With LAK on r2SCAN geometries, we obtain for an In atom (bonded to 5 O; to 6 O without the defect; 2.66 Å from the defect) at an O vacancy (charge +2; the missing O was bonded to 4 In; nearest metals In at 2.3 Å, In at 2.3 Å, In at 2.5 Å, In at 2.7 Å and Ga at 3.8 Å) in a-InGaO (In:Ga = 2:1) (remark: such values missed their lab check, which had only other elements; a learned potential made the glass) a ¹¹⁵In NMR quadrupolar coupling parameter C_Q of 391 MHz.

With PBEsol (partly with r2SCAN force constants) + T-matrix and Boltzmann transport, we obtain for a Pb-on-In substitution in zinc-blende indium monoarsenide in F-43m (+1 charge state, excluding phonon scattering by free carriers) (remark: the same calculation in r2SCAN missed its lab check on dopants that give free carriers; the defect's scattering is probably a little low; the host's gap nearly or wholly closes in this functional) a defect concentration giving ΔκL/κL,0 = −10% at 300 K of 2.1e+19 per cm³ and a defect concentration giving ΔκL/κL,0 = −50% at 300 K of 4.2e+20 per cm³.

Calculations on the Hf–O complex (Hf_In–O_i) in cubic diindium trioxide (lowest-energy configuration for each charge state) with hybrid DFT (HSE06) (remark: the pair may not be bound; the supercell may bias an open shell's anisotropy; not checked against measurements) yield a lower bound over defect orientations of the formation energy change per unit tensile biaxial strain in the (001) plane, charge +2, Fermi level at VBM of -127 meV/%, a (dE_f/dε_∥)_max over orientations, (001) biaxial strain, tension positive, q = +2, EF = E_VBM of -75 meV/%, a minimum ∂E_form/∂ε over orientations, uniaxial tension along [110] with lateral relaxation, charge state +2, Fermi level at Ev of -70 meV/% and a strain coefficient of the formation energy (tension positive) for uniaxial loading along [110] with free lateral relaxation, most positive over orientations, charge +2, Fermi level at EV of -15 meV/%.

With r2SCAN molecular dynamics, we obtain for the recoil ejection of HfCl from the surface of chlorinated monoclinic HfO2(-111) with 2.3 terminal and 6.9 bridging Cl per nm² (22.82 eV recoil of HfCl as a whole along the outward surface normal, 5 Hf-O and 1 Hf-Cl bonds to the surface, Hf 2.30 Å below the highest atom, 1.31 nm² cell, 0 K, single trajectory, departing fragment = kicked atoms plus any ligands still attached, minus any atoms that broke away) a magnetic moment within the departing fragment's atomic spheres at 13.02 fs of 0.00 Bohr magnetons, a magnetic moment within the departing fragment's atomic spheres at 23.43 fs of 0.00 Bohr magnetons, a magnetic moment within the departing fragment's atomic spheres at 36.77 fs of 0.00 Bohr magnetons, a magnetic moment within the departing fragment's atomic spheres at 51.66 fs of 0.00 Bohr magnetons, a magnetic moment within the departing fragment's atomic spheres at 67.17 fs of 0.00 Bohr magnetons and a magnetic moment within the departing fragment's atomic spheres at 85.72 fs of 0.00 Bohr magnetons.

With PBE0-D3(BJ)//ωB97X-D3(BJ), we obtain for the gas-phase protolysis Al(CH3)2Cl + CH3CH2OH → Al(CH3CH2O)(CH3)Cl + CH4 a ΔH_rxn at 298 K of -134.5 kJ mol⁻¹.

Calculations on OH adsorbed on fluorinated α-Al2O3(1-102), with 8.2 terminal F and 8.2 bridging F per nm² (coverage 0.82 per nm², intact) with r2SCAN+rVV10 (remark: the gap nearly closes, so it's sensitive to the cell and method; the surface is metastable, as it has a lower form; a bond of the surface opens) yield a min. d(O–Al), adsorbate O to surface Al of 1.83 Å and a largest O-H bond length change upon adsorption of -0.010 Å.

Calculations on interstitial Fe (Fe_i) diffusion in rhombohedral lanthanum aluminium oxide in R-3c (path: the lowest for long-range travel along one line, charge +3) with DFT-PBEsol (remark: rough, as the host's stress is far from linear; a rival form or path lies close; the supercell may bias an open shell's anisotropy; not checked against measurements) yield a ∂Em/∂ε_biax in the (001) plane, tensile strain positive of -190 meV/%, a smallest signed change in migration barrier per unit tensile strain over all orientations, uniaxial stress along [100] of -287 meV/% and a (∂Em/∂ε)_max over orientations, uniaxial stress along [100], tension positive of 179 meV/%.

With DFT (r2SCAN), we obtain for a Zn atom (bonded to 4 O; to 3 O without the defect; 2.50 Å from the defect) at interstitial H (charge +1; as a hydroxyl; nearest metals Ga at 2.4 Å, Zn at 2.5 Å, Zn at 2.5 Å, Ga at 2.6 Å and Ga at 2.8 Å) in a-GaZnO (Ga:Zn = 5:1) (remark: such values missed their lab check; a learned potential made the glass) a ⁶⁷Zn quadrupole coupling constant (C_Q) of 25.0 MHz and an asymmetry parameter of the nuclear quadrupole interaction of 0.68.

With hybrid DFT (HSE06), we obtain for a Tc-on-Si substitution in zinc-blende SiGe (atomically ordered alloy, global-minimum geometry for each charge state q) (remark: not checked against measurements) a ΔE^f (q = 0, hydrostatic, ΔV/V0 = -1.5%) of 21 meV, a ΔE^f (q = 0, hydrostatic, ΔV/V0 = +1.5%) of -20 meV, a strain-induced change in formation energy of the defect in charge state 0, most favourable orientation, (001) biaxial strain of -2% of -12 meV, a strain-induced change in formation energy of the defect in charge state 0, most favourable orientation, (001) biaxial strain of +2% of -61 meV, a ΔE_form (-1% strain, uniaxial stress ∥ [110], q = 0, most stable orientation) of -1 meV and a ΔE_form (+1% strain, uniaxial stress ∥ [110], q = 0, most stable orientation) of -14 meV.

Calculations on a T-phase (P42/nmc) Hf0.5Zr0.5O2 (101) film with 6 layers of metal ions and vacuum on both sides (indexed on a 3.6 × 3.6 × 5.2 Å cell, Hf and Zr in alternate planes, with 2 H2O taken up on each face, doped with 2 La for Hf and 1 O vacancy per 45 Å² cell, dopants in the outermost cation layer at the face with the higher vacuum level before doping) with PBEsol on r2SCAN+rVV10 geometries (remark: not checked against measurements; includes a lasting rearrangement of the host) yield an energy to incorporate lanthanum from hexagonal La2O3 while expelling monoclinic HfO2 of -0.629 eV per La.

Calculations on the As–S complex (As_Si–S_O) in quartz (silicon(IV) oxide) in P3_221 (lowest-energy configuration for each charge state) with hybrid DFT (HSE06) (remark: not checked against measurements) yield a formation enthalpy change ΔHf of the defect (q = +1, EF = E_VBM) at -1.5% hydrostatic volumetric strain of 43 meV, a formation enthalpy change ΔHf of the defect (q = +1, EF = E_VBM) at +1.5% hydrostatic volumetric strain of -34 meV, a change in defect formation energy at -2% biaxial strain in the (001) plane for charge state +1, with the Fermi level at the VBM of 105 meV, a change in defect formation energy at +2% biaxial strain in the (001) plane for charge state +1, with the Fermi level at the VBM of -68 meV, a strain-induced shift in formation energy for the lowest-energy defect orientation, uniaxial stress along [100], -1% strain, q = +1, EF = E_VBM of 0 meV and a strain-induced shift in formation energy for the lowest-energy defect orientation, uniaxial stress along [100], +1% strain, q = +1, EF = E_VBM of -35 meV.

Calculations on the Mg–vacancy complex (Mg_B–V_B) in h-boron nitride in P6_3/mmc (-2 charge state, lattice parameters fixed at experimental values) with DFT (r2SCAN) yield a mean Bader charge per atom for 2 N atoms lying 3.4 Å from the defect center of -2.24 e, a mean Bader charge per atom for 2 B atoms lying 3.6 Å from the defect center of 2.21 e and a mean Bader charge per atom for 2 N atoms lying 3.6 Å from the defect center of -2.21 e.

Calculations on N-decorated O vacancy near the interface of amorphous Al2O3 on amorphous In3GaZn2O8 (6.7 Å from interface 2 on the amorphous In3GaZn2O8 side) with HISS (remark: one site in one model; the defect moves or rebonds away from this site; a lower structure may be missing; includes a wider rearrangement of the stack; an unsure charge correction; its depth differs with its charge; not checked against measurements) yield a binding energy with respect to atomic N (positive = exothermic binding) at EF = EV of amorphous In3GaZn2O8 of 6.22 eV.

With LAK on r2SCAN geometries, we obtain for a Zn atom (bonded to 4 O at 1.86 to 2.01 Å) in amorphous In-Ga-Zn-O (In:Ga:Zn = 1:1:2) (no defects, quench #8) (remark: such values missed their lab check; a learned potential made the glass) a ⁶⁷Zn quadrupole coupling constant (C_Q) of -17.9 MHz.

With r2SCAN on r2SCAN+rVV10 geometries, we obtain for the reaction Si-CH3 + HBr → Si-Br + CH4 of one molecule with one Si-CH3 bond in OSG (SiCOH) with one methyl group per Si atom (modeled as Si22C22O33H66) (1.85 Å bond selected for a low-energy activated complex, first shell of 2 O and 2 C for the attacked Si, 3 H and 1 Si for the leaving C, Si–C–neighbor angles 111°, 111°, 113°) (remark: the same calculation in r2SCAN+rVV10 missed its lab check on reaction energies; the glass is a bond-switching model) a reaction energy ΔE (from the isolated molecule and bare glass, byproduct released as gas, negative if favorable) of -1.09 eV.

Calculations on an Y-on-Ga substitution in IGZO (ZnInGaO4) in R3m (ordered model, charge q = 0, n_def = 1×10²⁰ cm⁻³) with PBEsol (partly with r2SCAN force constants) + T-matrix and Boltzmann transport (remark: the same calculation in r2SCAN missed its lab check; the real, disordered material conducts heat much less well) yield an average phonon-defect scattering rate at 1.5 THz of 0.70 ns⁻¹ and an average phonon-defect scattering rate at 2 THz of 6.5 ns⁻¹.

Calculations on Si–O bond cleavage in SiF3-OSi(OH)3 (SiO2 cluster model) by acetic acid in aqueous solution (3 additional explicit water molecules, 1 M etchant, associative mechanism) with LC-ωPBE-D3(BJ)/SMD//B3LYP-D4 (remark: this method missed its lab check) yield a Gibbs free energy barrier at 25 °C (largest rise from the reactants or any preceding minimum) of 49.9 kJ mol⁻¹ and a per-bond log10 TST rate (rate in s⁻¹) for 1 M etchant at T = 25 °C of 4.0.

Calculations on niobium atoms randomly occupying tantalum lattice sites in elemental tantalum (Ta) in Im-3m (concentration of 25.0 per 100 host sites) with DFT-PBEsol yield a typical Nb–Nb NN distance of 2.83 Å, a typical dNN(Nb→Ta) of 2.82 Å and a typical Ta–Ta NN distance of 2.82 Å.

With optB88-vdW//rev-vdW-DF2, we obtain for the reaction MoHCp(CO)3* → MoHCp(CO)2* + CO* on Mo(110) precovered with 1.7 (Cp) per nm² (surface cell area 1.75 nm²) (remark: the same calculation in rev-vdW-DF2 missed its lab check on clean surfaces' barriers; an earlier saddle may be higher) an apparent activation energy relative to the gas-phase reactant of -5.30 eV.

Calculations on Zn2SnO4 (P4122) with 6.25% of the Sn atoms replaced by Mo (7.7×10²⁰ cm⁻³) (periodically doped with neutral impurities, r2SCAN cell parameters from before doping, excluding SOC) with DFT (r2SCAN) (remark: not checked against measurements) yield a root-mean-square matrix element for electron scattering by dopants, multiplied by the cell volume, at wavevector transfer 0.63 Å⁻¹ and 1.11 eV from the band edge of 55 eV Å³.

With hybrid DFT (HSE06), we obtain for As on Se's site in zinc-blende ZnSe in F-43m (net spin 1 μB at charge 0 and 0 μB at charge -1) (remark: such energies were too low in their lab check) a photon energy of vertical emission on electron capture at charge 0, if radiative of 1.39 eV, an E_opt (vertical), electron photoionization to the conduction band from charge -1 of 2.14 eV, a vertical optical emission energy, defect to valence band, charge -1 before capture of 0.28 eV and a vertical absorption energy for exciting a valence band electron to the defect at charge 0 of 1.03 eV.

Calculations on dissociation of adsorbed NbCl5 into NbCl4* and Cl* on Si-terminated NbSi2(10-12) bearing 3.3 N(CH3)2 per nm² (surface cell area 1.53 nm²) with harmonic transition-state theory on optB88-vdW//rev-vdW-DF2 (remark: the same calculation in rev-vdW-DF2 missed its lab check on clean surfaces' barriers; the saddle has no imaginary mode on a rigid slab; the surface itself rearranges; the layer rearranges into a higher form than its reference, and a lower one may exist; the search may have missed a lower arrangement of the layer; may be too fast, as any rise to the separated fragments isn't counted) yield a log10 of the probability of reaction per impinging gas molecule at 300 °C, provided the layer does not block it of 0.0.

With r2SCAN on HSE06 geometries, we obtain for the Ga–Mn complex (Ga_Si–Mn_i) in diamond cubic elemental silicon in Fd-3m (charge 0, spin 2, about Cs symmetry, nucleus: Mn with 9 Si at 2.45 to 2.80 Å and 1 Ga at 2.49 Å, part of the defect and with the most spin) (remark: not checked against measurements) an e²Qq/h (⁵⁵Mn) of -26.6 MHz.

With r2SCAN+rVV10 with HSE06 band edges, we obtain for a W-on-Al substitution in Al2SbAs in P-4m2 (atomically ordered alloy, growth limit most favourable to defect formation, tungsten and aluminum chemical potentials of 0 and -0.48 eV, respectively, measured from the elements) (remark: not checked against measurements) a defect formation energy ΔHD,q (q = +3, EF = EV) of 3.66 eV, a defect formation energy ΔHD,q (q = +2, EF = EV) of 2.97 eV, a defect formation energy ΔHD,q (q = +1, EF = EV) of 2.67 eV, a defect formation energy ΔHD,q (q = 0, EF = EV) of 3.58 eV, a defect formation energy ΔHD,q (q = -1, EF = EV) of 5.09 eV and a defect formation energy ΔHD,q (q = -2, EF = EV) of 7.05 eV.

With RPBE, we obtain for Mg at the Σ9 (114)[1-10] symmetric tilt boundary in body-centred cubic W (solute coverage of 1.17 nm⁻²) (remark: the same calculation in r2SCAN missed its lab check) a most negative segregation energy among the sites, from the most stable site in bulk W (negative = attractive) of -1.29 eV.

Calculations on an O atom (neighbours Ga at 1.96 Å (which has 5 O), Zn at 2.04 Å (5 O), In at 2.11 Å (6 O), Ga at 2.16 Å (5 O)) in amorphous In-Ga-Zn oxide (In:Ga:Zn = 1:3:2) (defect-free, quenched sample 8, 1 eV broadening, energy scale calibrated to ZnO's measured peak) with r2SCAN with a full core hole (remark: not checked against measurements; a learned potential made the glass) yield an absolute height of the 1st of 4 peaks in the oxygen K-edge absorption spectrum of 0.97 Mb, an O K-edge absorption cross section at the 2nd of 4 peaks of 0.80 Mb, a σ_abs at the 3rd of 4 O K-edge peaks of 0.56 Mb and a σ_abs at the 4th of 4 O K-edge maxima of 0.47 Mb.

Calculations on an Au-on-B substitution in cubic boron monoarsenide with hybrid DFT (HSE06) (remark: spin-orbit coupling matters here, and is left out; less sure for a partly filled d or f shell; a charge may not be stable) yield a (1-/2-) level relative to the valence band maximum of 1.54 eV and a (1-/2-) level's depth below the conduction band minimum of 0.29 eV.

With HSE06 on r2SCAN geometries, we obtain for an extra Sr atom in porous organosilicate dielectric (SiCOH) with 2 CH3 : 3 Si (Fermi level at the middle of the band gap) (remark: not checked against measurements; the glass is a bond-switching model) a lowest-energy charge state of 2 e.

With harmonic transition-state theory on rev-vdW-DF2, we obtain for the reaction ZrF4* + AlI3* → AlFI3* + ZrF3* on Al-terminated D023-ZrAl3(110) (remark: this method missed its lab check on barriers; close to its periodic image, so may depend on the cell's size; further bonds break past the saddle) a log10 of the forward rate constant in s⁻¹ at 200 °C, per site at unit coverages of -2.4, a log10 of the forward rate constant in s⁻¹ at 300 °C, per site at unit coverages of 0.5, a log10 of the forward rate constant in s⁻¹ at 400 °C, per site at unit coverages of 2.5 and a log10 of the reverse rate constant in s⁻¹ at 300 °C, per site at unit coverages of 13.1.

With HISS, we obtain for V_N near the Si3N4/Al0.25Ga0.75N interface on the polar faces of Al0.25Ga0.75N (5.5 Å into the amorphous Si3N4 from interface 1, the metal face, (0001), of Al0.25Ga0.75N against Si3N4, at a site bonded to 3 Si, Fermi level at the VBM of Al0.25Ga0.75N, against N2 molecules) (remark: one site in one model; the defect moves or rebonds away from this site; not checked against measurements) a formation energy of the +1 charge state of -0.52 eV, a formation energy of the 0 charge state of 3.21 eV and a formation energy of the -1 charge state of 5.48 eV.

Calculations on interstitial H in amorphous In-Si oxide (In:Si = 14:1) (152-atom sample no. 1) with DFT (r2SCAN) (remark: a learned potential made the glass; not checked against measurements) yield an average energy across every O site relative to the most stable form found, +1 charge state of 0.86 eV and a site-to-site energy standard deviation over all O sites, charge +1 of 0.40 eV.

With PBEsol on HSE06 geometries, we obtain for the Hf–Ti complex (Hf_Al–Ti_Al) in wurtzite aluminium nitride (charge +1, spin 1/2, about Cs symmetry, nucleus: Ti with 4 N at 1.94 to 2.08 Å, part of the defect and with the most spin) (remark: not checked against measurements) a nuclear quadrupole coupling constant CQ of ⁴⁷Ti of -25.3 MHz.